{"compound": "Ga3N2P", "space_group": "R3, No. 146", "method": "GGA-PBEsol", "ΔH_f [eV per atom]": -0.33}
{"compound": "LaCo2As2 (lanthanum cobalt arsenide)", "space_group": "I4/mmm, No. 139", "method": "GGA-PBEsol", "ΔH_f [eV per atom]": -0.81}
{"compound": "Ag-Ga compound Ag7Ga", "space_group": "Fmmm, No. 69", "method": "TPSS", "remark": "doubtful: it includes the strain energy of another functional's geometry", "ΔH_f [eV per atom]": -0.02}
{"compound": "Sc-Zn-Hg compound Sc2Zn5Hg", "space_group": "Amm2, No. 38", "method": "MACE-MPA-0 (machine-learned potential)", "ΔH_f [eV per atom]": -0.29}
{"compound": "As4Te3", "space_group": "R-3m, No. 166", "method": "HSE06+D3(BJ)", "remark": "doubtful: it includes the strain energy of another functional's geometry", "ΔH_f [eV per atom]": 0.06}
{"compound": "ScAgTe2 (scandium silver telluride)", "space_group": "P3m1, No. 156", "method": "RPA@r2SCAN", "ΔH_f [eV per atom]": -0.88}
{"compound": "CsInCdCl6 (cesium indium cadmium chloride)", "space_group": "P312, No. 149", "method": "r²SCAN", "ΔH_f [eV per atom]": -1.60}
{"compound": "YSc2Si4 (yttrium scandium silicide)", "space_group": "Immm, No. 71", "method": "OFR2", "remark": "doubtful: it includes the strain energy of another functional's geometry", "ΔH_f [eV per atom]": -0.75}
{"compound": "Ni5Cu4Ge2Sb", "space_group": "P3m1, No. 156", "method": "GGA-PBEsol", "remark": "doubtful: the cells may differ in a second way, such as a distortion that only some of them made, so their differences needn't come from the stated change", "ΔH_f [eV per atom]": -0.10}
{"compound": "MnPt", "space_group": "P4/mmm", "method": "AM05", "remark": "doubtful: it includes the strain energy of another functional's geometry", "ΔH_f [eV per atom]": -0.31}
{"compound": "Co-Ag-Ni compound Co7AgNi2", "space_group": "P3m1, No. 156", "method": "MACE-MPA-0 (machine-learned potential)", "ΔH_f [eV per atom]": 0.12}
{"compound": "PdNi2", "space_group": "P-3m1", "method": "WC", "ΔH_f [eV per atom]": 0.08}